[DFT (r2SCAN)] Na2ZnNiO4 [P4_122]: formation energy from the elements = -1.44 eV per atom
[DFT (r2SCAN)] LaTa3O9 [Pmma]: formation energy from the elements = -3.30 eV per atom
[DFT-PBEsol] KSc21B24Sb6N6 [P-62m]: formation energy from the elements = -1.07 eV per atom
[DFT (r2SCAN)] Ba4Al6O12(O2) [I-42m]: formation energy from the elements = -3.13 eV per atom
[DFT (r2SCAN)] Pb3Y4O12 [P-1]: formation energy from the elements = -2.54 eV per atom
[DFT (r2SCAN)] MgNiSi [Pnma]: formation energy from the elements = -0.43 eV per atom
[DFT (r2SCAN)] Ni16Pt15AuGe7Si24B [P1]: formation energy from the elements = -0.49 eV per atom
[DFT (r2SCAN)] NaSbTeO6 [P-31c]: formation energy from the elements = -1.47 eV per atom
[HSEsol] LaNiF6 [R-3]: formation energy from the elements = -3.11 eV per atom
[r2SCAN+rVV10] InAlTe2 [C2/c]: formation energy from the elements = -0.40 eV per atom
[r2SCAN+U+rVV10] CuGeSiO5 [Pnnm]: formation energy from the elements = -1.94 eV per atom
[DFT (r2SCAN)] Cs2RbAl3Si3 [P6_3/mcm]: formation energy from the elements = -0.07 eV per atom
[r2SCAN+rVV10] CsLu2CuTeSe3 [Cmcm]: formation energy from the elements = -1.59 eV per atom
[DFT (r2SCAN)] Ba2Ca2Ni13 [R-3m]: formation energy from the elements = -0.03 eV per atom
[DFT (r2SCAN)] CsTa3O6 [P6_3/mcm]: formation energy from the elements = -2.63 eV per atom
[r2SCAN+rVV10] La2TeS2 [I-42d]: formation energy from the elements = -2.22 eV per atom
[r2SCAN+rVV10] MgIr2S4 [Fd-3m]: formation energy from the elements = -0.79 eV per atom
[r2SCAN+rVV10] Ge2TeS [P2_1/c]: formation energy from the elements = -0.12 eV per atom
[DFT (r2SCAN)] TiB31CN31 [R3m]: formation energy from the elements = -1.20 eV per atom
[DFT (r2SCAN)] Zr2RuSb2 [R3m]: formation energy from the elements = -0.71 eV per atom
[DFT (r2SCAN)] MnCo2Ir5 [Amm2]: formation energy from the elements = -0.06 eV per atom
[r2SCAN+U] MgNi3O4 [P6_3mc]: formation energy from the elements = -1.57 eV per atom
[hybrid DFT (HSE06)] Ac2Te3O12 [P2_1/c]: formation energy from the elements = -1.72 eV per atom
[DFT (r2SCAN)] Al39HfN40 [Cm]: formation energy from the elements = -1.60 eV per atom
[DFT (r2SCAN)] Ti2Cr2C3 [C2/m]: formation energy from the elements = -0.54 eV per atom
[hybrid DFT (HSE06)] Ca2ScGaO5 [Pnma]: formation energy from the elements = -2.94 eV per atom
[DFT (r2SCAN)] SrLa3Ta2V2O12 [P1]: formation energy from the elements = -3.25 eV per atom
[DFT (r2SCAN)] HeNi4P12 [Im-3]: formation energy from the elements = -0.30 eV per atom
[DFT (r2SCAN)] CoNi4Al3 [Cmmm]: formation energy from the elements = -0.50 eV per atom
[hybrid DFT (HSE06)] InGaN2 [P-4m2]: formation energy from the elements = -0.19 eV per atom
[DFT (r2SCAN)] BiHf23O48 [Cm]: formation energy from the elements = -3.63 eV per atom
[r2SCAN+rVV10] GeSi8 [P21/m]: formation energy from the elements = 0.04 eV per atom